Calculated properties

compound, theory, interfacial distance [Å]
film of Cu3Au(111) on GaN(10−10), r2SCAN+rVV10, 2.11
film of Al3Sc(111) on N-ended ε-TaN-structured TaN(11−21), r2SCAN+rVV10, 0.78
Ni(001) on ZrO2(001) (tetragonal zirconia structure), r2SCAN+rVV10, 1.57
film of Sb(0001) on 4H-structured SiC(10−10), r2SCAN+rVV10, 1.59